free-standing wurtzite (P6_3mc) GaN(101̄0) slab with 6 cation layers, bare surfaces
functional: one-shot HSE06 on r2SCAN+rVV10 orbitals and geometries
remark: not checked against measurements
surface energy γ (mean of both faces): 1.79 J/m^2
relative energy (bulk P63mc wurtzite taken as zero): 307.9 meV per cation

InGaZnO₄ with an amorphous structure, In atom (bonded to 6 O; 2.61 Å from the defect) at interstitial H (charge +1; as a hydroxyl; nearest metals Zn at 2.3 Å, In at 2.5 Å, In at 2.6 Å, Ga at 2.8 Å and Zn at 3.0 Å)
functional: HSE06 on r2SCAN geometries
remark: such values missed their lab check, which had only other elements; a learned potential made the glass
C_Q (e²qQ/h) of ¹¹⁵In: 134 MHz